Computed values

formula, symmetry, system, theory, HSE06-D4 E_ad of C [eV], E_ads of CH3 (HSE06+D4) [eV], E_ads(C) − E_ads(CH3) (HSE06+D4) [eV]
PdAuPb, Cmcm, (010) surface, the study of adsorption in HSE06+D4 (starting from r2SCAN's structures), 4.68, 1.32, 3.36
MgPd2In3, Cmcm, (001) surface, the study of adsorption in HSE06+D4 (starting from r2SCAN's structures), 4.47, 0.57, 3.90